First-principles data

Compound  System  Theory  Remark  Result
5-atom Al cluster on the TiN(111) surface terminated with a monolayer of NH substituting for the next N layer  lowest form found, unreacted with the surface  r2SCAN+rVV10  this method missed its lab check; an idealized termination  energy gain per atom on clustering of isolated adatoms (positive if clustering is favorable) -0.26 eV; dissociation energy for loss of one atom as an isolated adatom -0.54 eV; energy per atom relative to the bulk metal 0.45 eV; binding energy per atom relative to free atoms (positive = bound) 3.29 eV; binding energy relative to separate adsorbed clusters of 3 and 2 atoms (positive if bound) -0.19 eV
6-atom Mg cluster on H-passivated Si(111) with one H per surface Si atom  lowest form found, unreacted with the surface  HSE06+D3(BJ)//r2SCAN+rVV10  the same calculation in r2SCAN+rVV10 missed its lab check; a larger cell may hold a lower, longer shape  energy gain per atom on clustering of isolated adatoms (positive if clustering is favorable) 0.32 eV; binding energy per atom relative to free atoms (positive = bound) 0.62 eV